Calculations on YPd6Zn (space group P4/mmm) with DFT (r2SCAN) yield a g(E_F) of 0.90 per eV per atom.

With r2SCAN+rVV10, we obtain for K₂AuTaSe₄ (space group Fddd) an average Bader volume per K atom of 22.5 Å³, an average Bader volume per Au atom of 26.6 Å³, an average Bader volume per Ta atom of 15.3 Å³ and an average Bader volume per Se atom of 37.0 Å³.

With r2SCAN+rVV10 shifted to the HSE06 gap, we obtain for Rb₂Hg₃Sn₂S₈ (space group P2₁/c) a theoretical absorption onset energy minus bandgap of 0.08 eV, an energy at which direct absorption first reaches 10 per micrometre of 3.48 eV, an optical absorption coefficient for vertical transitions at a wavelength of 589 nm of 0.00 per μm and a theoretical maximum power conversion efficiency of a 0.5 μm thick solar cell from direct absorption of 6.8 %.

With r2SCAN+U, we obtain for PbCoOsO6 (space group P312) a V_zz at the O nucleus of -5.07 ×10²¹ V/m², a η of the EFG at O of 0.50, an absolute value of eQV_zz/h at the oxygen nucleus of 3.14 MHz and a highest O NQR frequency of 0.902 MHz.

Calculations on Sr₂IrNbO₆ (space group P2₁/m) with DFT (r2SCAN) yield a C46 of -9.7 GPa.

Calculations on AgSnSbSe₃ (space group P2₁/m) with r2SCAN+rVV10 yield a Sb 5s-band center vs. VBM (occupied states) of -8.64 eV, a Sb 5p electron count per atom (filled states) of 2.5, a Se 4p electron count per atom (filled states) of 4.5 and a Se 4p-band center vs. VBM (occupied states) of -2.91 eV.

With r2SCAN+rVV10, we obtain for Li3PaI2Cl6 (space group C2/m) an energy offset between the first and second valence bands of 0.00 eV.

Calculations on AuIn₂Ga₂ (space group P4/mbm) with DFT (r2SCAN) yield an Au 5d electron count per atom (filled states) of 9.6, an occupied Au 5d band center relative to the Fermi level of -4.97 eV, an In 5s electron count per atom (filled states) of 1.3, an occupied In 5s band center relative to the Fermi level of -4.34 eV, an In 5p electron count per atom (filled states) of 1.6 and an occupied In 5p band center relative to the Fermi level of -4.15 eV.

Calculations on Bi₂SnSe₄ (space group Cmcm) with r2SCAN+rVV10 yield a m_e* along a of 0.097 m0, a m_e* along b of 0.18 m0 and an electron mass parallel to the c-axis of 1.6 m0.

With DFT (r2SCAN), we obtain for BaNi₂Sb₂ (space group C2/m) a width of the energy range where the principal components of Re ε differ in sign of 0.00 eV and a mean interband ε″ (800–2500 nm) of 24.

Calculations on Sr₅Pa₃O₁₂ (space group P6̄2m) with DFT (r2SCAN) yield a local magnetic moment on Pa of 0.24 μB.

With DFT (r2SCAN), we obtain for Fe2Pd9Au (space group P4/mmm) a ρλ along the worst axis of 17.2 ×10⁻¹⁶ Ω m² and a spin polarisation of the current of 40 %.

With r2SCAN+rVV10, we obtain for RbNaWSe₄ (space group P2₁/m) a theoretical energy gap of 1.44 eV.

With DFT (r2SCAN), we obtain for Na₂Sr₂TeO₆ (space group C2/m) a formation energy of -2.11 eV/atom.

With DFT (r2SCAN), we obtain for ErPdAs (space group Pnma) a formation energy of -1.32 eV/atom.

With DFT (r2SCAN), we obtain for ScMg2 (space group I4/mmm) a formation energy of -0.03 eV/atom.